formula	space group	method	remark	magnetic moment per atom [μB per atom]
NiCr2S4	C2/m	DFT (r2SCAN)	-	0.00
trigonal In5C3	#164	DFT (r2SCAN)	-	0.00
NiSi5	P-3m1	DFT (r2SCAN)	-	0.00
MoNi2Cu	I4/mmm	DFT (r2SCAN)	-	0.29
hexagonal Pd12GeSi5	#189	DFT (PBEsol)	-	0.00
CuNi3O4	I4/mmm	hybrid DFT (HSE06)	-	0.00
cubic NbTc2Sb	#225	DFT (r2SCAN)	-	0.00
tetragonal BaV2Sb2	#127	DFT (r2SCAN)	-	0.00
orthorhombic NiMnO2	#51	r2SCAN+U	-	0.00
rhombohedral Bi2PdHfO6	#166	r2SCAN+rVV10	the magnetic order is undecided	0.00
BaPtCd	F-43m	r2SCAN+rVV10	-	0.00
tetragonal In4B	#123	DFT (r2SCAN)	-	0.00